Calculated properties

## isolated slab with 6 metal-atom layers built from bulk P42/nmc HfO2 in the (101) orientation, indexed on a 3.6 × 3.6 × 5.2 Å cell, 1×2 cell, bare, doped with 2 La for Hf and 1 O vacancy per 89 Å² cell, dopants in the second cation layer
LDA on r²SCAN+rVV10 geometries results
remark: not checked against measurements; the doped film is only metastable
E_sol (from h-La2O3, releasing m-HfO2): -0.504 eV per La
change in E_vac(dopant side) − E_vac(far side) due to doping: -0.10 eV